crystal & symmetry & case & method & remark & result \\
\hline
AgCuSnTe$_3$ & P2$_1$/m, No. 11 & neutral Cu on the Te site (next to 3 Ag, 2 Sn and 1 Te), 24-atom cell & r2SCAN+D3(BJ)-ATM+SOC & doubtful: the cells may differ in a second way, such as a distortion that only some of them made, so their differences needn't come from the stated change & density of states within about 0.4 eV of the Fermi level 0.402 states/eV per atom \\
AgPdSi$_2$Zn & C2, No. 5 & - & PET-OMAD-S (machine-learned potential) & - & elastic Debye temperature 274.5 K \\